[r²SCAN] Sc2SiGeO7 (P2_1): hole mass (harmonic mean over directions) = 1.855 m_e, energy of mixing from Sc2Si2O7 and Sc2Ge2O7 in the P21/c structure = 5.937 meV/atom
[r²SCAN] In3Al2GaAs3Sb3 (P31m) (remark: doubtful: the gap is so narrow that the bands may be inverted): hole mass (harmonic mean over directions) = 0.104 m_e
[r²SCAN] Al2GaIn2Sb5 (I-4m2): hole mass (harmonic mean over directions) = 0.108 m_e
[HSE] Hg2CdMgS4 (I-42m): hole mass (harmonic mean over directions) = 0.371 m_e
[AK13] InRbS2 (R-3m) (remark: doubtful): hole mass (harmonic mean over directions) = 1.041 m_e
[rVV10] MoWS2Te2 (Pm): hole mass (harmonic mean over directions) = 1.131 m_e
[HSE] Mg6TeSe5 (C2/m) (remark: doubtful): hole mass (harmonic mean over directions) = 0.602 m_e
[HSE] Zn8Mg2Se2Te3S5 (Pm): hole mass (harmonic mean over directions) = 0.369 m_e
[HSE] CdAtCl (C2): hole mass (harmonic mean over directions) = 1.752 m_e, energy of mixing from CdAt2 and CdCl2 in the I-42d structure = 4.532 meV/atom
[DFT-LDA] H2Al2TeSeO10 (C2) (remark: doubtful): hole mass (harmonic mean over directions) = 3.190 m_e
[r²SCAN] Bi2AuRb2Cs3 (R-3m) (remark: doubtful): hole mass (harmonic mean over directions) = 1.014 m_e
[GGA-PBEsol] Al2GeTe (I-42d): hole mass (harmonic mean over directions) = 0.196 m_e, shear modulus (Hill average) = 28.73 GPa, Young's modulus (Hill average) = 73.15 GPa, elastic constant C11 = 79.11 GPa, elastic constant C12 = 41.19 GPa
[MS-B86bl] Sb6S4Te5 (C2/m): hole mass (harmonic mean over directions) = 0.590 m_e
[GGA-PBEsol] Hg5CdMg2S8 (I-42m): hole mass (harmonic mean over directions) = 0.186 m_e, energy of mixing from MgCd3S4 and MgHg3S4 in the P-4m2 structure = 1.029 meV/atom
[HSEsol] Sc4GeO8 (C2/m) (remark: doubtful): hole mass (harmonic mean over directions) = 6.173 m_e
[r2SCAN+rVV10+SOC] Pb5CdS6 (P-3m1): hole mass (harmonic mean over directions) = 0.160 m_e
[rev-vdW-DF2] Bi5AsSb2Se4Te8 (Pm): hole mass (harmonic mean over directions) = 0.167 m_e
[r²SCAN] VNbLu2O8 (I-4m2): hole mass (harmonic mean over directions) = 4.903 m_e, median energy of the optical transitions = 8.146 eV, energy of mixing from LuVO4 and LuNbO4 in the I41/amd structure = 0.923 meV/atom
[rVV10] Ga3In3SSe5 (Cm) (remark: doubtful: the gap is so narrow that the bands may be inverted): hole mass (harmonic mean over directions) = 0.147 m_e
[r2SCAN+D3(BJ)] HgSe (Pnma), sheet, 2 layers: hole mass (harmonic mean over directions) = 0.207 m_e
[HLE16] TlCs2Sb (Imm2): hole mass (harmonic mean over directions) = 0.990 m_e
[GGA-PBEsol] Cs2CdGeS4 (I-4): hole mass (harmonic mean over directions) = 1.604 m_e
[TASK] IrSbP (P2_1/c) (remark: doubtful): hole mass (harmonic mean over directions) = 0.327 m_e
[rVV10] HBiSe2O6 (Cc), sheet, 1 layer: hole mass (harmonic mean over directions) = 2.224 m_e
[r²SCAN] ZrGe5N8 (I-4) (remark: doubtful): hole mass (harmonic mean over directions) = 1.122 m_e
[DFT-LDA] MgCa3F8 (Pm-3m): hole mass (harmonic mean over directions) = 1.954 m_e
[r²SCAN] SnLa2SrO6 (R3) (remark: doubtful): hole mass (harmonic mean over directions) = 2.446 m_e
[HSE] AuK2Cs3As2 (R-3m) (remark: doubtful): hole mass (harmonic mean over directions) = 1.052 m_e
[DFT-LDA] In4Se3S (P2/m), two-dimensional (2D) nanosheet, 2 layers: hole mass (harmonic mean over directions) = 3.324 m_e
[r2SCAN+rVV10+SOC] Cu2CaGeSe4 (I-42m) (remark: doubtful): hole mass (harmonic mean over directions) = 0.751 m_e
[SCAN] Pb4CdTe2S3 (Immm): hole mass (harmonic mean over directions) = 0.150 m_e
[r2SCAN+D3(BJ)] titanium dichloride (R3m), two-dimensional (2D) nanosheet, 3 layers: hole mass (harmonic mean over directions) = 0.600 m_e